HfO2 (hafnium oxide) [P3121] by PBEsol → lattice parameter a 6.128 Å, c 6.728 Å, calculated density 4.793 g/cm3, average nearest-neighbor distance 1.936 Å, min. O–1NN distance 1.936 Å, distance from oxygen to the furthest atom in its first coordination sphere 1.936 Å [measured: HfO2 (phase not stated): density = 10.108 g/cm³ (X-ray diffraction)]
InGa2Bi3 [P3m1], +1.6% isotropic strain within the (0001) plane by PBEsol → lattice parameter a 4.633 Å, c 11.12 Å, calculated density 7.079 g/cm3, average nearest-neighbor distance 2.778 Å, min. Bi–1NN distance 2.743 Å, distance from bismuth to the furthest atom in its first coordination sphere 2.908 Å
RuNi3Ge4 [Pm], +3.6% uniaxial strain along [001] by PBEsol → lattice parameter a 5.486 Å, lattice parameter b 3.154 Å, c 6.322 Å, calculated density 8.615 g/cm3, average nearest-neighbor distance 2.370 Å, min. Ni–1NN distance 2.340 Å
Hf4ZrC4N [R3m] by PBE → lattice parameter a 3.284 Å, c 40.13 Å, calculated density 11.53 g/cm3, average nearest-neighbor distance 2.297 Å
HfNbV2O8 [C2/m], spin-paired calculation by PBE → lattice parameter a 9.430 Å, lattice parameter b 6.057 Å, c 4.710 Å, calculated density 6.188 g/cm3, average nearest-neighbor distance 1.984 Å
HfZr5N6 [C2/m] by PBE → lattice parameter a 5.605 Å, lattice parameter b 9.718 Å, c 5.605 Å, calculated density 8.291 g/cm3, average nearest-neighbor distance 2.274 Å, conventional unit-cell parameter β 109.5 degrees
NbV2In [Ama2], -1.5% isotropic strain within the (001) plane by PBE → lattice parameter a 4.996 Å, lattice parameter b 6.760 Å, c 7.822 Å, calculated density 7.785 g/cm3, average nearest-neighbor distance 2.611 Å, min. Nb–1NN distance 2.573 Å
HfZr2N3 [P21/m], +1.5% uniaxial strain parallel to [100] by PBE → lattice parameter a 5.696 Å, lattice parameter b 3.222 Å, c 7.889 Å, calculated density 9.242 g/cm3, average nearest-neighbor distance 2.266 Å, min. Zr–1NN distance 2.292 Å
Se [P3121], +2% biaxial strain in the (0001) plane by PBE+D3(BJ) → lattice parameter a 4.138 Å, c 5.078 Å, calculated density 5.223 g/cm3, average nearest-neighbor distance 2.433 Å, min. Se–1NN distance 2.433 Å, distance from selenium to the furthest atom in its first coordination sphere 2.433 Å [measured: unstrained Se (hexagonal-rhombohedral, gray, P3121): density = 4.8 g/cm³; unstrained Se (γ, P3121): a = 4.36, c = 4.96 Å]
rock-salt germanium carbide [Fm-3m] by PBE → lattice parameter a 4.392 Å, calculated density 6.635 g/cm3, average nearest-neighbor distance 2.196 Å
Co2SnWO7 [Cm] by PBEsol → lattice parameter a 6.722 Å, lattice parameter b 8.436 Å, c 5.342 Å, calculated density 6.032 g/cm3, average nearest-neighbor distance 1.883 Å, conventional unit-cell parameter β 104.6 degrees
CrTiNbN3 [P3m1] by PBEsol → lattice parameter a 3.005 Å, c 7.230 Å, calculated density 6.898 g/cm3, average nearest-neighbor distance 2.087 Å, min. N–1NN distance 2.054 Å, distance from nitrogen to the furthest atom in its first coordination sphere 2.187 Å